Calculated properties

Task: estimate the r²SCAN+rVV10 result for Ba$_{8}$SrSb$_{6}$ (space group R$\bar{3}$).
Answer: rms displacement at 298 K (Ba, c) 0.142 Å, rms displacement at 298 K (Ba, perpendicular to c) 0.132 Å, rms displacement at 298 K (Sr, c) 0.150 Å, rms displacement at 298 K (Sr, perpendicular to c) 0.156 Å, rms displacement at 298 K (Sb, c) 0.119 Å and rms displacement at 298 K (Sb, perpendicular to c) 0.120 Å

Q: What does r²SCAN+U give for SrMoF$_{5}$ (space group C2/c)?
A: The rms displacement at 298 K (F, a) is 0.161 Å, the rms displacement at 298 K (F, b) is 0.163 Å and the rms displacement at 298 K (F, c) is 0.166 Å.

Q: What does r²SCAN give for SrRu2O6 (space group P63/mcm)?
A: The rms displacement at 298 K (Sr, c) is 0.080 Å, the rms displacement at 298 K (Sr, perpendicular to c) is 0.092 Å, the rms displacement at 298 K (Ru, c) is 0.081 Å, the rms displacement at 298 K (Ru, perpendicular to c) is 0.067 Å, the rms displacement at 298 K (O, c) is 0.100 Å and the rms displacement at 298 K (O, perpendicular to c) is 0.090 Å.

Q: What does r²SCAN give for Ba$_{2}$Cd(BO$_{3}$)$_{2}$ (space group C2/m)?
A: The rms displacement at 298 K (B, a) is 0.081 Å, the rms displacement at 298 K (B, b) is 0.078 Å, the rms displacement at 298 K (B, c) is 0.089 Å, the rms displacement at 298 K (O, a) is 0.093 Å, the rms displacement at 298 K (O, b) is 0.088 Å and the rms displacement at 298 K (O, c) is 0.123 Å.

Task: estimate the r²SCAN result for Cs$_{2}$SnAs$_{2}$O$_{6}$ (space group P$\bar{3}$m1).
Answer: rms displacement at 298 K (Cs, c) 0.137 Å, rms displacement at 298 K (Cs, perpendicular to c) 0.160 Å, rms displacement at 298 K (Sn, c) 0.126 Å, rms displacement at 298 K (Sn, perpendicular to c) 0.066 Å, rms displacement at 298 K (As, c) 0.118 Å and rms displacement at 298 K (As, perpendicular to c) 0.077 Å

Q: What does r²SCAN+U give for Cr2(PO4)I (space group P21/c)?
A: The rms displacement at 298 K (O, a) is 0.098 Å, the rms displacement at 298 K (O, b) is 0.095 Å, the rms displacement at 298 K (O, c) is 0.077 Å, the rms displacement at 298 K (I, a) is 0.108 Å, the rms displacement at 298 K (I, b) is 0.129 Å and the rms displacement at 298 K (I, c) is 0.106 Å.

Task: estimate the r²SCAN+U result for K2UF6 (space group P-62m).
Answer: rms displacement at 298 K (K, c) 0.143 Å, rms displacement at 298 K (K, perpendicular to c) 0.109 Å, rms displacement at 298 K (U, c) 0.068 Å, rms displacement at 298 K (U, perpendicular to c) 0.083 Å, rms displacement at 298 K (F, c) 0.111 Å and rms displacement at 298 K (F, perpendicular to c) 0.113 Å

Task: estimate the r²SCAN result for SrAl$_{4}$Sb$_{2}$O$_{12}$ (space group I4/m).
Answer: rms displacement at 298 K (O, c) 0.062 Å and rms displacement at 298 K (O, perpendicular to c) 0.071 Å

Q: What does r²SCAN give for Si(SeO3)2 (space group P21/c)?
A: The rms displacement at 298 K (O, a) is 0.083 Å, the rms displacement at 298 K (O, b) is 0.091 Å and the rms displacement at 298 K (O, c) is 0.091 Å.

Q: What does r²SCAN give for 5H-CaAlSi (space group P-6m2)?
A: The rms displacement at 298 K (Ca, c) is 0.095 Å, the rms displacement at 298 K (Ca, perpendicular to c) is 0.106 Å, the rms displacement at 298 K (Al, c) is 0.191 Å, the rms displacement at 298 K (Al, perpendicular to c) is 0.080 Å, the rms displacement at 298 K (Si, c) is 0.126 Å and the rms displacement at 298 K (Si, perpendicular to c) is 0.078 Å.

Task: estimate the r²SCAN+U result for CoPdTeO6 (space group P-31c).
Answer: rms displacement at 298 K (O, c) 0.077 Å and rms displacement at 298 K (O, perpendicular to c) 0.072 Å

Q: What does r²SCAN give for silver copper sulfide (space group Pnma)?
A: The rms displacement at 298 K (Ag, a) is 0.145 Å, the rms displacement at 298 K (Ag, b) is 0.197 Å, the rms displacement at 298 K (Ag, c) is 0.226 Å, the rms displacement at 298 K (Cu, a) is 0.158 Å, the rms displacement at 298 K (Cu, b) is 0.125 Å and the rms displacement at 298 K (Cu, c) is 0.152 Å.

Task: estimate the r²SCAN+rVV10 result for Ga$_{4}$BiAs$_{3}$ (space group Amm2).
Answer: rms displacement at 298 K (Ga, a) 0.104 Å, rms displacement at 298 K (Ga, b) 0.103 Å, rms displacement at 298 K (Ga, c) 0.102 Å, rms displacement at 298 K (Bi, a) 0.110 Å, rms displacement at 298 K (Bi, b) 0.100 Å and rms displacement at 298 K (Bi, c) 0.098 Å

Task: estimate the r²SCAN+rVV10 result for SrInAs (space group Pnma).
Answer: rms displacement at 298 K (As, a) 0.098 Å, rms displacement at 298 K (As, b) 0.130 Å and rms displacement at 298 K (As, c) 0.099 Å

Task: estimate the r²SCAN result for TlCr3S5 (space group C2/m).
Answer: rms displacement at 298 K (Tl, a) 0.219 Å, rms displacement at 298 K (Tl, b) 0.154 Å, rms displacement at 298 K (Tl, c) 0.169 Å, rms displacement at 298 K (Cr, a) 0.082 Å, rms displacement at 298 K (Cr, b) 0.072 Å and rms displacement at 298 K (Cr, c) 0.079 Å

Q: What does r²SCAN give for Ca$_{2}$MgAsP (space group Cmc2$_{1}$)?
A: The rms displacement at 298 K (Ca, a) is 0.097 Å, the rms displacement at 298 K (Ca, b) is 0.107 Å, the rms displacement at 298 K (Ca, c) is 0.106 Å, the rms displacement at 298 K (Mg, a) is 0.088 Å, the rms displacement at 298 K (Mg, b) is 0.096 Å and the rms displacement at 298 K (Mg, c) is 0.104 Å.

Task: estimate the r²SCAN+rVV10 result for Rb$_{2}$KH$_{3}$ (space group Immm).
Answer: rms displacement at 298 K (H, a) 0.209 Å, rms displacement at 298 K (H, b) 0.211 Å and rms displacement at 298 K (H, c) 0.208 Å

Task: estimate the r²SCAN result for CuBSeS (space group Cc).
Answer: rms displacement at 298 K (Se, a) 0.069 Å, rms displacement at 298 K (Se, b) 0.070 Å, rms displacement at 298 K (Se, c) 0.076 Å, rms displacement at 298 K (S, a) 0.071 Å, rms displacement at 298 K (S, b) 0.071 Å and rms displacement at 298 K (S, c) 0.068 Å

Task: estimate the r²SCAN+rVV10 result for BaMnSiSe$_{4}$ (space group P2$_{1}$/m).
Answer: rms displacement at 298 K (Si, a) 0.103 Å, rms displacement at 298 K (Si, b) 0.107 Å, rms displacement at 298 K (Si, c) 0.100 Å, rms displacement at 298 K (Se, a) 0.119 Å, rms displacement at 298 K (Se, b) 0.148 Å and rms displacement at 298 K (Se, c) 0.114 Å

Q: What does r²SCAN+U give for Mn$_{2}$Fe(PO$_{4}$)$_{3}$ (space group C2/c)?
A: The rms displacement at 298 K (Mn, a) is 0.065 Å, the rms displacement at 298 K (Mn, b) is 0.072 Å, the rms displacement at 298 K (Mn, c) is 0.074 Å, the rms displacement at 298 K (Fe, a) is 0.066 Å, the rms displacement at 298 K (Fe, b) is 0.092 Å and the rms displacement at 298 K (Fe, c) is 0.102 Å.

Q: What does r²SCAN+U give for maricite-type AgMnVO$_{4}$?
A: The rms displacement at 298 K (Ag, a) is 0.144 Å, the rms displacement at 298 K (Ag, b) is 0.118 Å, the rms displacement at 298 K (Ag, c) is 0.104 Å, the rms displacement at 298 K (Mn, a) is 0.108 Å, the rms displacement at 298 K (Mn, b) is 0.113 Å and the rms displacement at 298 K (Mn, c) is 0.107 Å.

Q: What does r²SCAN give for neodymium oxytungstate (space group P2$_{1}$2$_{1}$2$_{1}$)?
A: The rms displacement at 298 K (O, a) is 0.091 Å, the rms displacement at 298 K (O, b) is 0.091 Å and the rms displacement at 298 K (O, c) is 0.086 Å.

Q: What does r²SCAN give for Ag$_{2}$VO$_{2}$(AsO$_{4}$) (space group P$\bar{1}$)?
A: The rms displacement at 298 K (As, a) is 0.073 Å, the rms displacement at 298 K (As, b) is 0.103 Å, the rms displacement at 298 K (As, c) is 0.090 Å, the rms displacement at 298 K (O, a) is 0.109 Å, the rms displacement at 298 K (O, b) is 0.127 Å and the rms displacement at 298 K (O, c) is 0.121 Å.

Task: estimate the r²SCAN result for ZrSnTe (space group P4/nmm).
Answer: rms displacement at 298 K (Zr, c) 0.066 Å, rms displacement at 298 K (Zr, perpendicular to c) 0.076 Å, rms displacement at 298 K (Sn, c) 0.081 Å, rms displacement at 298 K (Sn, perpendicular to c) 0.072 Å, rms displacement at 298 K (Te, c) 0.072 Å and rms displacement at 298 K (Te, perpendicular to c) 0.078 Å

Q: What does r²SCAN+rVV10 give for Cs2Te (space group Pnma)?
A: The rms displacement at 298 K (Cs, a) is 0.254 Å, the rms displacement at 298 K (Cs, b) is 0.206 Å, the rms displacement at 298 K (Cs, c) is 0.205 Å, the rms displacement at 298 K (Te, a) is 0.231 Å, the rms displacement at 298 K (Te, b) is 0.176 Å and the rms displacement at 298 K (Te, c) is 0.179 Å.

Task: estimate the r²SCAN result for K$_{2}$SrNb$_{6}$Cl$_{18}$ (space group R$\bar{3}$).
Answer: rms displacement at 298 K (K, c) 0.249 Å, rms displacement at 298 K (K, perpendicular to c) 0.216 Å, rms displacement at 298 K (Sr, c) 0.124 Å, rms displacement at 298 K (Sr, perpendicular to c) 0.124 Å, rms displacement at 298 K (Nb, c) 0.099 Å and rms displacement at 298 K (Nb, perpendicular to c) 0.102 Å

Task: estimate the r²SCAN result for CsSc$_{5}$S$_{8}$ (space group C2/m).
Answer: rms displacement at 298 K (Cs, a) 0.211 Å, rms displacement at 298 K (Cs, b) 0.122 Å, rms displacement at 298 K (Cs, c) 0.176 Å, rms displacement at 298 K (Sc, a) 0.093 Å, rms displacement at 298 K (Sc, b) 0.086 Å and rms displacement at 298 K (Sc, c) 0.095 Å

Task: estimate the r²SCAN+rVV10 result for Ca$_{5}$SnTe$_{6}$ (space group C2/m).
Answer: rms displacement at 298 K (Te, a) 0.105 Å, rms displacement at 298 K (Te, b) 0.105 Å and rms displacement at 298 K (Te, c) 0.106 Å

Q: What does r²SCAN give for Li2BeF4 (space group R-3)?
A: The rms displacement at 298 K (Li, c) is 0.119 Å, the rms displacement at 298 K (Li, perpendicular to c) is 0.131 Å, the rms displacement at 298 K (Be, c) is 0.101 Å, the rms displacement at 298 K (Be, perpendicular to c) is 0.112 Å, the rms displacement at 298 K (F, c) is 0.118 Å and the rms displacement at 298 K (F, perpendicular to c) is 0.133 Å.

Task: estimate the r²SCAN result for Cu6GeWS8 (space group P63mc).
Answer: rms displacement at 298 K (Cu, c) 0.112 Å, rms displacement at 298 K (Cu, perpendicular to c) 0.116 Å, rms displacement at 298 K (Ge, c) 0.081 Å, rms displacement at 298 K (Ge, perpendicular to c) 0.086 Å, rms displacement at 298 K (W, c) 0.078 Å and rms displacement at 298 K (W, perpendicular to c) 0.082 Å

Task: estimate the r²SCAN result for Ta$_{4}$NiP (space group P4/mcc).
Answer: rms displacement at 298 K (Ta, c) 0.059 Å, rms displacement at 298 K (Ta, perpendicular to c) 0.056 Å, rms displacement at 298 K (Ni, c) 0.053 Å, rms displacement at 298 K (Ni, perpendicular to c) 0.058 Å, rms displacement at 298 K (P, c) 0.062 Å and rms displacement at 298 K (P, perpendicular to c) 0.061 Å

Task: estimate the r²SCAN result for K$_{3}$BaCu$_{7}$S$_{6}$ (space group C2/m).
Answer: rms displacement at 298 K (K, a) 0.140 Å, rms displacement at 298 K (K, b) 0.132 Å, rms displacement at 298 K (K, c) 0.129 Å, rms displacement at 298 K (Ba, a) 0.119 Å, rms displacement at 298 K (Ba, b) 0.122 Å and rms displacement at 298 K (Ba, c) 0.111 Å